First-principles data

TiP2O7(001) surface in P-1, No. 2 by band alignment in G0W0 (on r2SCAN's bands) (remark: about 1.9 eV less on a face of like energy) → E_vac − E_VBM at the G0W0 level 11.35 eV, G0W0 electron affinity of the most stable surface 5.65 eV
HfGa in Cmcm, (010) surface by DFT-PBEsol → work function φ 3.36 eV
Pr4MgNi in F-43m, No. 216 by DFT-r2SCAN → cell volume per atom 29.5 Å³ per atom
Ni5Si in Cmmm, No. 65 by DFT-r2SCAN → site magnetic moment (max.) 0.46 μB, magnetization 0.35 T, magnitude of the spin polarization at the Fermi level 53 %, energy of the lowest non-ferromagnetic order relative to the ferromagnetic state 15 meV per magnetic atom
Sc12Co6Sb in Im-3 by DFT-r2SCAN → G-modulus 40 GPa, Young's modulus of elasticity 103 GPa
NaRhSn in P4/nmm by DFT-r2SCAN → G-modulus 21 GPa, Young's modulus of elasticity 55 GPa
In2W2O7(010) surface in P21/c, No. 14 by r2SCAN+U+rVV10 → surface energy per unit area 0.30 J/m2
BeAl2GeAs4 in I-42m, No. 121 by DFT-r2SCAN → ΔHf -0.41 eV atom⁻¹